Crystal	Symmetry	Functional	Formation energy [eV per atom]
Ru$_{2}$Co$_{3}$PtAl$_{6}$	P4/mmm	PET-OMat-S (machine-learned potential)	-0.67
La2InTe	Cmcm	PET-OMAD-S (machine-learned potential)	-0.99
CsTl2OCl	P4/mbm	LDA	-1.21
Fe$_{3}$Pd$_{8}$	C2/m	r2SCAN	-0.16